1. Pd2Ni2GeSi3 (Pm, monoclinic): PBEsol cell length a 5.401 angstrom, unit cell dimension b 3.420 angstrom, lattice parameter c 5.883 angstrom, ρ 7.442 g/cm^3, mean NN distance 2.349 angstrom, β (conventional cell) 90.03 °
2. MgZnTi2O6 (R3, rhombohedral): PBE average volume per atom 10.6 Å³/atom